Simulation summary

amorphous HfO2 on amorphous InGaZn4O7, O vacancy with added 2 H (charge +4; 0.5 Å into the amorphous InGaZn4O7 from the interface; nearest its centre are H at 0.6 Å, O at 1.0 Å and H at 1.5 Å) in a stack | PBEsol on HSE06 geometries (remark: atoms' shifts narrowly missed their lab check; one small model of the interface; includes a wider rearrangement of the stack; an unsure alignment; atoms move off their sites; the passivant doesn't stay bonded at the defect; the defect has rebonded away from its first site) | defect-induced Zn 2p core-level binding-energy shift without final-state effects, for an individual atom 3.4 Å from the defect centre 0.51 eV | defect-induced Ga 2p core-level binding-energy shift without final-state effects, for an individual atom 3.4 Å from the defect centre 0.10 eV | defect-induced Ga 2p core-level binding-energy shift without final-state effects, for an individual atom 3.7 Å from the defect centre 0.38 eV | defect-induced Zn 2p core-level binding-energy shift without final-state effects, for an individual atom 3.8 Å from the defect centre 0.68 eV | initial-state O 1s core-electron binding energy shift (ΔCEBE) induced by the defect on one atom lying 3.8 Å from its centre, the lower in value of 2 classes at that radius 0.26 eV | defect-induced ΔE<sub>B</sub>(O 1s) (initial state, one atom 3.8 Å from the defect center, higher of 2 distinct values there) 0.37 eV